DFT results

Formula, Symmetry, System, Theory, Remark, Change in energy per interstitial if begun instead on the site that a DFT search chose [eV]
NiAl, Pm-3m, "carbon atoms inserted at random interstitial positions, 11.8 per 100 lattice sites, initial site selected by a machine-learning potential", r²SCAN on PBEsol geometries, "the interstitials may not be on their most stable site; many interstitials left their starting site; a cell changed shape, which a film might not allow", 0.00
NiSi, Pnma, "carbon atoms inserted at random interstitial positions, 6.2 per 100 lattice sites, initial site selected by a machine-learning potential", r²SCAN on PBEsol geometries, "the interstitials may not be on their most stable site; many defects may have changed form on relaxing; a cell changed shape, which a film might not allow", -0.04